DFT results

With r²SCAN, we obtain for Sr2LaAg6 (space group P6/mmm, hexagonal) an interband ε_2 at 3 eV of 5.3 and an interband ε_2 at 5 eV of 4.1.
Calculations on Cu2MnSe4 (space group Imma, orthorhombic) with r²SCAN yield a Drude plasma frequency of 2.55 eV, a r.m.s. Fermi speed of 3.27 ×10⁵ m/s, a ρλ of 26.1 ×10⁻¹⁶ Ω m², a lowest free-carrier plasma energy of 2.17 eV, a highest plasma frequency ω_p in any direction of 2.84 eV and a best-axis ρλ of 21.6 ×10⁻¹⁶ Ω m².
Calculations on UAl3C3 (space group P63/mmc, hexagonal) with r²SCAN yield a B_0 of 170 GPa.
With r²SCAN+rVV10, we obtain for Na2SrGeI6 (space group R3, rhombohedral) a calculated lowest direct bandgap including spin-orbit interaction of 3.13 eV.
Calculations on Ni2Pd4Zn (space group C2/m, monoclinic) with r²SCAN yield a volume per atom of 13.6 Å³ per atom.
Calculations on CaYRhGe2 (space group C2/m, monoclinic) with r²SCAN yield an unscreened intraband plasma energy of 3.14 eV, a smallest principal Drude plasma energy ħω_p of 1.75 eV, a lowest plasmon excitation energy of 14.95 eV, a solar absorptance α_s (opaque) of 50 %, a daylight transmission at 10 nm thickness of 31 % and a spectral width of the hyperbolic regime of 0.00 eV.
Calculations on Cs3KZn2F9 (space group P-3m1, trigonal) with r²SCAN yield a μ_0M_s of 0.046 T and a degree of spin polarisation at the Fermi energy of -100 %.
Calculations on Pd4Cu5Al (space group P-1) with r²SCAN yield an ε_1 at 633 nm of -10 and an ε_2 at 633 nm of 19.
Calculations on C16H19NO3S (space group P1, triclinic) with r²SCAN+rVV10 yield a formation energy per atom of -0.20 eV per atom.
Calculations on orthorhombic Ca2Sn with r²SCAN yield a Sn 5s orbital occupancy per atom of 1.7, a normalized first moment of the occupied Sn 5s projected density of states about the VBM of -6.94 eV, a Sn 5p orbital occupancy per atom of 4.5 and a normalized first moment of the occupied Sn 5p projected density of states about the VBM of -1.45 eV.
With r²SCAN, we obtain for Mg8Ir (space group I4/mmm, tetragonal) a worst-axis ρ_0λ of 15.3 ×10⁻¹⁶ Ω m².
With r²SCAN, we obtain for Pt2NiAl (space group P4/mmm, tetragonal) a Drude plasma frequency of 4.37 eV, a r.m.s. Fermi speed of 4.89 ×10⁵ m/s, a ρλ of 13.6 ×10⁻¹⁶ Ω m², a lowest free-carrier plasma energy of 4.15 eV, a highest plasma frequency ω_p in any direction of 4.78 eV and a best-axis ρλ of 12.4 ×10⁻¹⁶ Ω m².
Calculations on BaCaMgAsP (space group Cmc21, orthorhombic) with r²SCAN+rVV10 yield a C11 of 104 GPa, a C12 of 38.5 GPa, a C13 of 25.9 GPa, a C22 of 88.3 GPa, a C23 of 30.8 GPa and a C33 of 54.0 GPa.
With r²SCAN, we obtain for La2YPt2 (space group P4/mbm, tetragonal) an interband ε_2 at 3 eV of 11 and an interband ε_2 at 5 eV of 8.0.
Calculations on AgGeTeS (space group Cm) with r²SCAN+rVV10 yield a reflectivity for light of wavelength 450 nm of 34 %, a reflectivity for light of wavelength 550 nm of 31 %, a reflectivity for light of wavelength 633 nm of 35 % and a reflectivity for light of wavelength 650 nm of 37 %.
With r²SCAN, we obtain for Sr2Rh4SnSb3 (space group P-4m2, tetragonal) a first-neighbor distance r(Rh–Sb) of 2.62 Å, a first-neighbor distance r(Rh–Sn) of 2.65 Å and a first-neighbor distance r(Sr–Sb) of 3.45 Å.